First-principles data

Q: What does PBEsol+SOC give for Hf3Zr3RuS (P1)?
A: The D(E) averaged from about 0.4 eV below to about 0.4 eV above EF is 0.715 states/eV per atom.

Q: What does MS1 give for a B_Ga center (site 1 of 2) in In₂GaSb₃ (P3m1) (1-in-8 replacement) (remark: doubtful: it includes the strain energy of another functional's geometry)?
A: The substitutional energy is 2.4 eV.

Task: estimate the DFT (PBEsol) result for Nb substituting for As in TaAs (I41md) (1 in 18).
Answer: substitutional energy 3.8 eV

Task: estimate the r2SCAN meta-GGA result for Cu₂I₄BrCl (Pm) (remark: doubtful).
Answer: electron band mass 1.75 m₀

Q: What does HSE06+D3 give for a sheet of Sr2ZnO2I2 (I4/mmm) (3 layers)?
A: The calculated energy gap is 3.1 eV.

Q: What does HSE06 hybrid DFT give for an Al_Si center (next to 2 Ge and 2 Si) in Ge₃Si₅ (P4̄m2) (1-in-20 replacement)?
A: The calculated largest spacing between adjacent energy levels near the Fermi level is 0.814 eV and the calculated HOMO-LUMO energy gap ΔEHL is 0.000 eV.

Task: estimate the DFT (PBEsol) result for NdNiSb₂ (P4/nmm).
Answer: lattice parameter a 4.326 Å, ρ 8.290 g/cm3, avg. NN distance rNN 2.822 Å and shortest interatomic distance d_min 2.537 Å

Q: What does r2SCAN meta-GGA give for Cd₂Zn₆SeS₅Te₂ (Cm)?
A: The electron band mass is 0.16 m₀.

Task: estimate the SOGGA result for KGeF₃ (P2₁/m) (remark: doubtful: it includes the strain energy of another functional's geometry).
Answer: formation energy per atom -2.4 eV/atom

Q: What does BEEF-vdW give for Ge substituting for Ga (next to 8 Ga, 2 La and 2 Sc) in LaScGa6 (P4/mmm) (1 in 24) (remark: doubtful: it includes the strain energy of another functional's geometry)?
A: The substitutional energy is 0.1 eV.

Task: estimate the DFT (PBEsol) result for a neutral Zr-on-Hf antisite in Hf2ZrPd9 (P4/mmm) (24-atom cell) (remark: doubtful: the average over energy may be far from the value at the Fermi level itself, and can even change the other way).
Answer: D(E) averaged from about 0.4 eV below to about 0.4 eV above EF 0.613 states/eV per atom

Q: What does DFT (PBEsol) give for Si₂GeSn (R3m)?
A: The D(E) averaged from about 0.4 eV below to about 0.4 eV above EF is 0.068 states/eV per atom.